Calculated properties

With GGA-PBEsol, we obtain for Mn₃MoB₄ [#6] a ΔEf of -0.50 eV atom⁻¹.

With GGA-PBEsol, we obtain for Co₅MoTa₆ [#71] (remark: not the ground state) a mean atomic volume of 14.4 Å³/atom.

With B3PW91, we obtain for ZnPo [F-43m] a theoretical Eg of 0.74 eV.

With GGA-PBEsol, we obtain for Co₅Ti [#216] (+2.25% biaxial strain in the (001) plane) (remark: doubtful) a density ρ of 8.172 g/cc, an average distance from each atom to its closest neighbor of 2.404 Å, a shortest Co nearest-neighbour distance of 2.281 Å, a longest Co–neighbour distance in the first coordination sphere of 2.829 Å and a strain along the (001) plane normal of -2.111 %.

With PBEsol+SOC, we obtain for Al₆MnLa [#123] (spins ferromagnetic) a net spin moment of 0.33 μB/atom.

Calculations on Rh₆NdGe₄ [#187] (at 12 GPa) with SevenNet-0 (machine-learned potential) yield a mean atomic volume of 15.1 Å³/atom.

Calculations on In₂NiLu [#63] with HLE17 yield a density of states within about 0.2 eV of the Fermi energy of 0.399 states/eV per atom.

Calculations on GeSb₂Se₄ [#119] with r²SCAN yield a length of lattice vector a of 5.698 Å, a c-axis lattice parameter of 11.26 Å, a density ρ of 5.742 g/cc and an average distance from each atom to its closest neighbor of 2.818 Å.

With SOGGA11, we obtain for AuTi₄C₂As [#187] (+1.5% uniaxial strain along [11-20]) a density of states within about 0.2 eV of the Fermi energy of 0.750 states/eV per atom, an energy difference ΔE with respect to the unstrained lattice of 1.385 meV/atom and a σ_uniaxial (tensile > 0) of 2.274 GPa.

With HSE, we obtain for ZrHfSiO₆ [#107] (on the lattice of HfZrTiO6) a theoretical Eg of 1.58 eV.

With HISS, we obtain for C₈H₈OS₂ [#2] (+1% biaxial strain in the (001) plane) a theoretical minimum direct energy gap of 3.120 eV and a harmonic mean of the directional hole effective masses of 3.922 m₀.

With GLLB-SC, we obtain for Al₃GaP₄ [#25] (-1.5% biaxial strain in the (100) plane) a theoretical minimum direct energy gap of 2.421 eV.